hybrid DFT (HSE06) gives the CoNi2 (001) surface in Immm, #71 (3.7 Å film) (remark: doubtful: it includes the strain energy of another functional's geometry) an E_surf of 1.8 J m-2.
r2SCAN+D3(BJ) predicts that the (100) surface of BaAuIn3 in I4mm (4.7 Å film) has an E_surf of 0.8 J m-2.